formula  space group  case  theory  remark  result
monoclinic HfO2  P2_1/c, #14  Ni_i, charge +3, spin 1/2, about C1 symmetry, nucleus: Hf with 7 O at 2.02 to 2.23 Å and 1 Ni at 2.56 Å, 2.56 Å from the atom with the most spin  r²SCAN on HSE06 geometries  -  N↑ − N↓ in the atom's Voronoi cell -0.002 electrons
bare NiAl(110)  -  F atom (bonded to Ta, and to Al of the surface; one of 2 alike) of intact adsorbed TaF5, coverage 1.08 per nm²  PBEsol ΔSCF on r²SCAN+rVV10 geometries  not checked against measurements  F 1s XPS chemical shift from F in the 1.88 Å F–Ta bond of gas-phase TaF5 (work function of the adsorbate-free surface added) -2.66 eV